{"compound": "MnP-type nickel monosilicide", "system": "(100) facet, 13.0 Å thick film", "method": "GGA-PBEsol", "remark": "doubtful: it includes the strain energy of another functional's geometry", "surface energy [J/m²]": 2.45}
{"compound": "GaAl2", "space_group": "C2/m", "system": "(100) surface, 21.1 Å film", "method": "rSCAN", "remark": "doubtful: it includes the strain energy of another functional's geometry", "surface energy [J/m²]": 0.66}
{"compound": "M'-type yttrium tantalate", "system": "(010) facet, 16.3 Å thick film", "method": "GGA-PBE", "remark": "doubtful: it includes the strain energy of another functional's geometry", "surface energy [J/m²]": 0.60}
{"compound": "CaSSrTe", "space_group": "#160", "system": "(11-20) facet, 6.6 Å thick film", "method": "SevenNet-0 (machine-learned potential)", "surface energy [J/m²]": 0.61}